Computed values

HSE06 predicts that Ti2Ag (I4/mmm) has a mean density of states in a window of roughly ±0.2 eV centred on E_F of 0.374 states/eV per atom and a ⟨v_F⟩ of 5.284 10⁵ m/s.

r²SCAN gives CrSn2O6 (P42/mnm) (remark: doubtful) a R at 589 nm of 12.86 % and an extinction coefficient k at 589 nm of 0.443.

mBJ predicts that LaAuO2 (Pnnm) (+1.5% biaxial strain in the (010) plane, other dimensions held) (remark: doubtful) has a m_h* (harmonic average over directions) of 1.321 m0.

LDA predicts that VSn2PtS8 (P-3m1) (spin-unpolarized) (remark: doubtful: it includes the strain energy of another functional's geometry) has a relative energy vs. FM start of 109.0 meV per V atom.

PBEsol gives Ta2Co3NiSi6 (R3m) a ΔE_f of -0.43 eV/atom.

PBEsol predicts that Co2Ni3Pd3 (P2/m) (under uniaxial strain of +2% in the [010] direction) has a largest Ni–ligand distance in the first coordination shell of 2.748 Å and a strain averaged over the two transverse directions of -0.653 %.

HSE06+D3(BJ) predicts that TaNb2MoS8 (Pmm2) (at 1.5 GPa) has a mean density of states in a window of roughly ±0.4 eV centred on E_F of 0.374 states/eV per atom.

r²SCAN+D4 gives In3AlP2As2 (Cmm2) a computed bandgap of 1.13 eV.

r²SCAN gives MgCr2TaO6 (R3) (in the unit cell of MgV2TaO6) a mean density of states in a window of roughly ±0.2 eV centred on E_F of 0.343 states/eV per atom, a spin polarisation in the vicinity of the Fermi level of 99.97 % and a largest local magnetic moment (spin contribution) of 3.469 μB.

LAK predicts that CrPtAl (P63/mmc) (remark: not the ground state) has a volume per atom of 15.2 Å³ per atom.

r²SCAN gives Sr4AuHg3 (Pmm2) a θ_D from elastic constants of 124.6 K.

TM predicts that Ag2As2SeS (Pc) has a mean density of states in a window of roughly ±0.4 eV centred on E_F of 0.436 states/eV per atom.

PBEsol gives MnFeGe2 (P4/mmm) (P4/mmm configuration, 33% heteroatomic pairs) a net magnetic moment μ of 0.17 Bohr magnetons per atom.

r²SCAN predicts that PtPdSi (Amm2) has a largest Pt–ligand distance in the first coordination shell of 2.921 Å.

r²SCAN gives CaPdSi3 (Cmmm) a mean density of states in a window of roughly ±0.2 eV centred on E_F of 0.299 states/eV per atom.

r²SCAN gives RuBi2O6 (C2/m) (-1.6% biaxial strain parallel to (100)) a volume per atom of 13.0 Å³ per atom.

MACE-MPA-0 (machine-learned potential) gives CoNi3Al2 (P4mm) a C44 of 124.3 GPa, a Poisson's ratio (Voigt–Reuss–Hill average) of 0.332, a speed of sound (longitudinal, polycrystalline) of 5.846 km s⁻¹, a transverse wave speed c_T in a polycrystalline solid of 2.932 km s⁻¹ and a θ_D from elastic constants of 432.5 K.

CAM-B3LYP gives Sr3SiS (Pm-3m) a computed bandgap of 2.57 eV.

CAM-B3LYP+SOC predicts that SrPbCr2O8 (I-4m2) has a C33 of 177.8 GPa, a C44 of 18.68 GPa, a Poisson's ratio (Voigt–Reuss–Hill average) of 0.366, a speed of sound (longitudinal, polycrystalline) of 4.386 km s⁻¹, a transverse wave speed c_T in a polycrystalline solid of 2.017 km s⁻¹ and a θ_D from elastic constants of 270.2 K.

HLE17 gives TaCo (P4/mmm) (remark: not the ground state) a mean density of states in a window of roughly ±0.2 eV centred on E_F of 0.403 states/eV per atom, a ⟨v_F⟩ of 5.273 10⁵ m/s, a spin polarisation in the vicinity of the Fermi level of 17.23 % and a largest local magnetic moment (spin contribution) of 1.599 μB.

r²SCAN gives Sc2InS (R-3m) (under uniaxial strain of +1.5% in the [1-100] direction) a volume per atom of 21.0 Å³ per atom.

r²SCAN+D3(BJ) gives Ca2Al2Te5 (P-3m1) a C13 of 13.28 GPa, a C33 of 40.18 GPa, a C44 of 11.49 GPa and a Poisson's ratio (Voigt–Reuss–Hill average) of 0.270.

MACE-MPA-0 (machine-learned potential) predicts that In3O (P6322) has a volume per atom of 22.5 Å³ per atom.

MACE-MPA-0 (machine-learned potential) predicts that BaPb2Te3 (P-3m1) (-1% biaxial strain parallel to (0001)) has a volume per atom of 38.0 Å³ per atom.

r²SCAN+rVV10 predicts that C2H8CdN2O4Te2 (P21/c) (at 8 gigapascals) has a volume per atom of 10.6 Å³ per atom.

PET-OMAD-S+D3(BJ) (machine-learned potential) gives Ag2SnCl6 (R-3) (-3% biaxial strain parallel to (0001)) a strain energy of 8.173 meV atom⁻¹ and a mean in-plane normal stress in the tension-positive convention of -2.028 GPa.

mBEEF gives Ba2AlNbO6 (Fm-3m) a computed bandgap of 3.59 eV.

HISS predicts that 2H-MoTe2 (P63/mmc) (remark: doubtful) has a m_h* (harmonic average over directions) of 1.095 m0.

r²SCAN+D3(BJ)-ATM predicts that ordered InAs0.875Sb0.125 (P-4m2) (+3.6% biaxial strain parallel to (001)) (remark: doubtful) has a strain energy of 15.56 meV atom⁻¹.

PBEsol gives SnSi3O8 (C2) (+3% biaxial strain in the (001) plane) a mean in-plane normal stress in the tension-positive convention of 0.755 GPa.

PBEsol predicts that Ca2Si3O8 (C2/m) (-0.5% biaxial strain parallel to (001)) has a lowest photon energy hν with α ≥ 10 μm⁻¹ of 6.229 eV, a R at 589 nm of 9.127 %, a 589 nm refractive index of 1.866, an extinction coefficient k at 589 nm of 0.000, a 193 nm refractive index of 2.211 and an extinction coefficient k at 193 nm of 0.175.

PET-OMat-S (machine-learned potential) gives InBi3Se2Te4 (Imm2) a lowest Γ-point phonon frequency excluding acoustic modes (imaginary reported as negative) of -59.12 cm-1.